GFN1-xTB (tight binding) predicts that gallium incorporated on the silicon sublattice (site 6 of 7) in NbSi7C8 (space group P3m1) (14.3% Ga doping) has an electronic DOS in a window of about ±0.4 eV centered on the Fermi energy of 0.292 states/eV per atom. r²SCAN+rVV10 predicts that ZrTiS2Se2 (space group P-3m1) has an electronic DOS in a window of about ±0.4 eV centered on the Fermi energy of 0.137 states/eV per atom. TPSS predicts that neutral germanium on the tin site in SnGe6Si (space group P3m1) (32-atom supercell) has an electronic DOS in a window of about ±0.4 eV centered on the Fermi energy of 0.067 states/eV per atom. WC gives Ni4AgZn5 (space group P4/mmm) an electronic DOS in a window of about ±0.4 eV centered on the Fermi energy of 0.384 states/eV per atom. PBE gives HfTiGe2 (space group Amm2) an electronic DOS in a window of about ±0.4 eV centered on the Fermi energy of 0.534 states/eV per atom. r²SCAN predicts that germanium incorporated on the gallium sublattice in CuGaS2 (space group R-3m) (substituted fraction x = 1/7) has an electronic DOS in a window of about ±0.4 eV centered on the Fermi energy of 0.334 states/eV per atom. LDA gives Mn2Co2N (space group Cmmm) an electronic DOS in a window of about ±0.4 eV centered on the Fermi energy of 1.026 states/eV per atom, an electron spin polarization in an energy window around E_F of 13.12 % and a largest local magnetic moment (spin contribution) of 2.157 μ_B. PBE gives a neutral tantalum monovacancy in Ti2TaAl5 (space group P4/mmm) (32-atom supercell) an electronic DOS in a window of about ±0.4 eV centered on the Fermi energy of 0.585 states/eV per atom. r²SCAN+rVV10 predicts that HfMoN2 (space group P3) has an electronic DOS in a window of about ±0.4 eV centered on the Fermi energy of 0.185 states/eV per atom. r²SCAN gives WMo2ReS8 (space group Pmm2) an electronic DOS in a window of about ±0.4 eV centered on the Fermi energy of 0.228 states/eV per atom. r²SCAN+D3(BJ) gives a neutral P vacancy in InGaP2 (space group R-3m) (28-atom cell) an electronic DOS in a window of about ±0.4 eV centered on the Fermi energy of 0.279 states/eV per atom. PBEsol gives Mo2PAs3 (space group Cm) an electronic DOS in a window of about ±0.4 eV centered on the Fermi energy of 0.344 states/eV per atom.